compound & space group & case & method & density of states within about 0.4 eV of the Fermi level [states/eV per atom] \\
\hline
MoGeSi & I4mm & Cu substituting for Ge, 20% Cu & RPBE & 0.431 \\